DFT results

Within DFT (r2SCAN), Li₂La₂Si₃ (space group Cmcm) (remark: metallic, and in good metals electrons carry most of the heat) is found to have a bulk-to-shear modulus ratio of 1.36, a v_l of 5.55 km/s, a shear wave velocity of 3.38 km/s, a Debye velocity of 3.74 km/s, a Debye temperature of 403 K and a minimum phonon thermal conductivity of 0.90 W/(m·K).

CsCo₂S₂ (space group I4/mmm) was studied in DFT (r2SCAN) (remark: metallic, and in good metals electrons carry most of the heat), where its bulk-to-shear modulus ratio equals 1.63, its v_l equals 4.22 km/s, its shear wave velocity equals 2.45 km/s, its Debye velocity equals 2.72 km/s, its Debye temperature equals 295 K and its minimum phonon thermal conductivity equals 0.67 W/(m·K).

Ba₁₁Ta₆S₂₆ (space group P1) was studied in r²SCAN+rVV10, where its bulk-to-shear modulus ratio equals 2.52, its v_l equals 3.54 km/s, its shear wave velocity equals 1.80 km/s, its Debye velocity equals 2.02 km/s, its Debye temperature equals 202 K and its minimum phonon thermal conductivity equals 0.45 W/(m·K).

Within DFT (r2SCAN), TiTa2Pd (space group P4mm) (remark: metallic, and in good metals electrons carry most of the heat) is found to have a bulk-to-shear modulus ratio of 3.30, a v_l of 4.50 km/s, a shear wave velocity of 2.09 km/s, a Debye velocity of 2.36 km/s, a Debye temperature of 274 K and a minimum phonon thermal conductivity of 0.74 W/(m·K).

CaIn2Ga (space group P4/mmm) was studied in DFT (r2SCAN) (remark: metallic, and in good metals electrons carry most of the heat), where its bulk-to-shear modulus ratio equals 1.58, its v_l equals 3.73 km/s, its shear wave velocity equals 2.19 km/s, its Debye velocity equals 2.42 km/s, its Debye temperature equals 251 K and its minimum phonon thermal conductivity equals 0.55 W/(m·K).

C₄H₈CuN₄O₈ (space group C2/c) was studied in r²SCAN+rVV10, where its bulk-to-shear modulus ratio equals 2.03, its v_l equals 4.68 km/s, its shear wave velocity equals 2.55 km/s, its Debye velocity equals 2.85 km/s, its Debye temperature equals 405 K and its minimum phonon thermal conductivity equals 1.2 W/(m·K).

Mg₄Rh₂GeSi (space group P6̄m2) was studied in DFT (r2SCAN) (remark: metallic, and in good metals electrons carry most of the heat), where its bulk-to-shear modulus ratio equals 1.60, its v_l equals 6.05 km/s, its shear wave velocity equals 3.53 km/s, its Debye velocity equals 3.92 km/s, its Debye temperature equals 454 K and its minimum phonon thermal conductivity equals 1.1 W/(m·K).

Within DFT (r2SCAN), LaAg₆Al₆ (space group Immm) (remark: metallic, and in good metals electrons carry most of the heat) is found to have a bulk-to-shear modulus ratio of 2.24, a v_l of 4.73 km/s, a shear wave velocity of 2.50 km/s, a Debye velocity of 2.80 km/s, a Debye temperature of 319 K and a minimum phonon thermal conductivity of 0.79 W/(m·K).

Hf2NiP2 (space group P63/mmc) was studied in DFT (r2SCAN) (remark: metallic, and in good metals electrons carry most of the heat), where its bulk-to-shear modulus ratio equals 1.88, its v_l equals 5.45 km/s, its shear wave velocity equals 3.04 km/s, its Debye velocity equals 3.39 km/s, its Debye temperature equals 404 K and its minimum phonon thermal conductivity equals 1.0 W/(m·K).

Mn₄Al₃ (space group C2/m) was studied in DFT (r2SCAN) (remark: metallic, and in good metals electrons carry most of the heat), where its bulk-to-shear modulus ratio equals 1.32, its v_l equals 5.52 km/s, its shear wave velocity equals 3.39 km/s, its Debye velocity equals 3.74 km/s, its Debye temperature equals 457 K and its minimum phonon thermal conductivity equals 1.2 W/(m·K).

BaGa₄Se₇ (BGSe) (space group Pc) was studied in r²SCAN+rVV10, where its bulk-to-shear modulus ratio equals 2.04, its v_l equals 3.39 km/s, its shear wave velocity equals 1.85 km/s, its Debye velocity equals 2.06 km/s, its Debye temperature equals 206 K and its minimum phonon thermal conductivity equals 0.45 W/(m·K).

Zn₂Fe₃RhO₈ (space group R3̄m) was studied in r²SCAN+U, where its bulk-to-shear modulus ratio equals 2.81, its v_l equals 6.92 km/s, its shear wave velocity equals 3.40 km/s, its Debye velocity equals 3.82 km/s, its Debye temperature equals 514 K and its minimum phonon thermal conductivity equals 1.6 W/(m·K).